## interstitial oxygen in amorphous InGaZnO4, charge state -1, bond lengths O–Ga 1.93 and 2.01 Å, O–In 2.13 Å
r²SCAN results
remark: a learned potential made the glass
Bader charge on that O atom: -1.00 e